Task: estimate the r²SCAN result for tetragonal La₂NiAl₇ (I4₁md).
Answer: volume 20.1 Å³/atom

Task: estimate the r2SCAN+rVV10 result for tetragonal ScInN (P4/nmm).
Answer: density 5.79 g/cm³, energy above competing phases 226 meV/atom, cohesive energy 5.16 eV/atom and states at Fermi level 0.23 per eV per atom